DFT results

LDA run on KFr₃Br₄ (Cmmm, #65) finished: average electron effective mass = 0.34 mₑ
HSE06 run on NbHf₄C₅ (I4/m, #87) finished: density of electronic states g(E) within roughly 0.4 eV on either side of the Fermi level = 0.160 states/eV per atom